DFT results

formula; symmetry; case; theory; electronic density of states near the Fermi level (within about 0.4 eV) [states/eV per atom]
Hf₃ZrTiSe₉Cl; -; atomically thin sheet, distant pair; r2SCAN meta-GGA; 0.354
A15 Mo3Pt; Pm-3n; Sc substituting for Mo, 1 in 24; HISS; 0.632